First-principles data

| formula | space group | system | functional | remark | result |
|---|---|---|---|---|---|
| L21 VRu2Ga | - | Mn-on-Ru substitution, 1-in-16 replacement | DFT-PBEsol | - | substitution energy 0.5 eV |
| CuIn2Se3Cl | Cm | (010) surface, 10.2 Å film | hybrid DFT (HSE06) | - | valence band maximum below the vacuum level 6.1 eV |
| perovskite ScCrO3 | - | (001) slab, film 5.0 angstroms in thickness | DFT-PBEsol | not the ground state | total magnetic moment per atom 0.6 μB/atom |
| BaNCOI | Pnma | (001) surface, 11.8 Å film | DFT-PBEsol | - | valence band maximum below the vacuum level 5.7 eV |